Calculated properties

Compound	Symmetry	Case	Functional	Average DOS within approximately ±0.4 eV of the Fermi level [states/eV per atom]
Nb₃Rh	Pm3̄n, cubic	Mo_Nb, 1 in every 24 substituted	PBEsol	0.937
HfOsAs	P31m, trigonal	-	optB88-vdW	0.455